GGA-PBE run on LiLaTi₂O₆ in #123 finished: bulk modulus = 179 GPa
GGA-PBEsol run on MoReTe₄ in #187 finished: DOS near E_F (about ±0.2 eV) = 0.574 states/eV per atom, spin polarisation of the electronic states near the Fermi level = 25.36 %, maximum spin magnetic moment on a single atom = 0.521 μB
r²SCAN run on SnGe₂SiO₈ in #5, under biaxial strain of +1.5% in the (100) plane finished: calculated energy band gap = 3.60 eV
r2SCAN+D3(BJ) run on Hg3SO6 in P3121, -1.2% biaxial strain in the (0001) plane finished: perpendicular strain ε_⊥ along the (0001) normal = 1.414 %
GGA-PBEsol run on Mn6IrNiN2 in P4/mmm finished: formation energy per atom = -0.24 eV per atom
DFT-LDA run on ZnCl₂ in #166 finished: calculated energy band gap = 4.31 eV
MACE-MPA-0 (machine-learned potential) run on MnFeCoSi in F-43m finished: longitudinal sound velocity v_l (polycrystalline) = 5.972 km/s, v_t (polycrystal) = 3.292 km/s, elastic-constant Debye temperature T_D = 491.2 K
rev-vdW-DF2 run on Mo₂Sn₃S₁₀ in #12, uniaxial strain ε = +1.2% along [010] finished: length of lattice vector a = 22.19 angstrom, lattice parameter b = 3.520 angstrom, c-axis length = 8.357 angstrom, density = 4.537 g cm⁻³, mean NN distance = 2.507 angstrom, distance from tin to the closest atom in its first coordination shell = 2.538 angstrom
r²SCAN run on Mg₃HgSTe₃ in #156 (remark: doubtful: it includes the strain energy of another functional's geometry) finished: formation energy per atom = -0.94 eV per atom
PET-MAD-S 1.6+D3(BJ) (machine-learned potential) run on HfZrS4 in P-3m1, +1.2% biaxial strain in the (0001) plane finished: total energy per atom referenced to zero strain = 3.151 meV/atom, average in-plane stress (tensile positive) = 1.841 GPa
GGA-PBEsol run on PbCdTe₂ in #166 finished: V/N = 30.1 Å3/atom
GGA-PBEsol run on W₃ReO₁₂ in #38 finished: V/N = 13.7 Å3/atom
revTPSS run on MnH₂O₂ in #164, at the lattice parameters of MgH₂O₂ finished: net spin moment = 1.00 μB/atom
PET-OMat-S (machine-learned potential) run on PbGe in #216 finished: V/N = 33.5 Å3/atom
GGA-PBE run on Mo4Mn2C in Fd-3m finished: net spin moment = 0.32 μB/atom
vdW-DF-cx run on Ru2IrNiSi8 in R3m, at 5 GPa finished: DOS near E_F (about ±0.4 eV) = 0.376 states/eV per atom
HSE run on Sr₂RuSnO₆ in #87, external pressure of 2.5 GPa finished: net spin moment = 0.20 μB/atom
GGA-PBE run on ZnFeSe2 in P-4m2 (remark: not the ground state) finished: DOS near E_F (about ±0.2 eV) = 0.789 states/eV per atom, average Fermi velocity = 1.496 10⁵ m/s, spin polarisation of the electronic states near the Fermi level = -84.31 %, maximum spin magnetic moment on a single atom = 3.121 μB
PET-OMat-S (machine-learned potential) run on Hf4Mo3C3N4 in I4mm (remark: without LO-TO splitting) finished: maximum zone-center phonon frequency (no LO-TO splitting) = 620 cm^-1
r²SCAN run on Pb4SSe3 in P-6m2 (remark: without LO-TO splitting) finished: maximum zone-center phonon frequency (no LO-TO splitting) = 177 cm^-1
PBE+D3(BJ) run on Cd₂HgZnS₄ in #156, under biaxial strain of -0.8% in the (0001) plane finished: V/N = 23.9 Å3/atom
PBE+D3 run on Zn2SSe in P3m1 finished: electron band mass = 0.13 m_e
GGA-PBEsol run on Ru₇Rh₃ in #187 finished: V/N = 13.4 Å3/atom
GGA-PBE run on PbSiC₂ in #156, under biaxial strain of -1% in the (0001) plane finished: V/N = 14.1 Å3/atom
SevenNet-l3i5 (machine-learned potential) run on Pt₃NiGe₂Si₂ in #6 finished: Voigt–Reuss–Hill shear modulus = 30.32 GPa, Hill-averaged Young's modulus = 85.40 GPa, Poisson's ratio (Voigt–Reuss–Hill average) = 0.408, longitudinal sound velocity v_l (polycrystalline) = 4.138 km/s, v_t (polycrystal) = 1.628 km/s, elastic-constant Debye temperature T_D = 221.1 K
HSE06@PBE run on InSe, two-dimensional (2D) nanosheet, ε_biax = +2% in plane finished: calculated energy band gap = 2.34 eV
GGA-PBEsol run on LiAg₇O₄ in #12, under biaxial strain of -1.5% in the (100) plane finished: V/N = 16.5 Å3/atom
GGA-PBEsol run on wurtzite ZnSe in #186, starting prototype: wurtzite finished: elastic tensor component C33 = 124.3 GPa, elastic tensor component C44 = 23.33 GPa, Poisson's ratio (Voigt–Reuss–Hill average) = 0.312, longitudinal sound velocity v_l (polycrystalline) = 4.390 km/s, v_t (polycrystal) = 2.293 km/s, elastic-constant Debye temperature T_D = 270.9 K [expt.: ZnSe (F-43m): Poisson's ratio = 0.29, longitudinal speed of sound = 4.58 km/s, transverse speed of sound = 2.46 km/s, Debye temperature = 271 K (calorimetric, extrapolated to 0 K)]
HSE run on Mg₃VO₄ in #221 finished: maximum spin magnetic moment on a single atom = 2.181 μB
LAK run on GaP finished: Poisson's ratio (Voigt–Reuss–Hill average) = 0.216, empirical Vickers hardness estimate = 8.455 GPa, longitudinal sound velocity v_l (polycrystalline) = 6.232 km/s, v_t (polycrystal) = 3.751 km/s, elastic-constant Debye temperature T_D = 447.6 K [expt.: Poisson's ratio = 0.31 (single crystal), Knoop hardness = 9.45 GPa (25 g load, varies by ±1550 MPa with indenter orientation), longitudinal speed of sound = 6.32 km/s (298 K), transverse speed of sound = 3.75 km/s, Debye temperature = 445 K (zincblende)]
r²SCAN run on siderite (FeCO₃) in #167, uniaxial strain ε = +1.5% along [1-100] finished: DOS near E_F (about ±0.2 eV) = 0.811 states/eV per atom, spin polarisation of the electronic states near the Fermi level = -100 %, maximum spin magnetic moment on a single atom = 3.679 μB, total energy per atom referenced to zero strain = 0.902 meV/atom, longitudinal stress in uniaxial tension (+) or compression (−) = 2.337 GPa [expt.: unstrained FeCO3 (calcite type, R-3c): ordered moment = 5 μB (for Fe, neutron diffraction)]
GGA-PBEsol run on Pd₂CrNiO₄ in #10 finished: formation energy per atom = -1.07 eV per atom